Task: estimate the r2SCAN+rVV10 result for C8H9F2N3O4 in P21, monoclinic.
Answer: energy separation between the two highest valence bands 0.00 eV

Task: estimate the r2SCAN result for FrLa2F7 in Cmmm.
Answer: energy separation between the two highest valence bands 0.00 eV

Task: estimate the r2SCAN+rVV10 result for K3CeDy3Se8 in R-3m, rhombohedral.
Answer: energy separation between the two highest valence bands 0.00 eV

Q: What does r2SCAN+rVV10 give for LiCd2GaSe4 in I-4, tetragonal?
A: The energy separation between the two highest valence bands is 0.00 eV.